Calculated properties

We ran optB88-vdW on SnSi3 (space group P-4m2) (+1.5% biaxial strain in the (001) plane, other dimensions held) and found that its calculated smallest direct gap is 0.492 eV.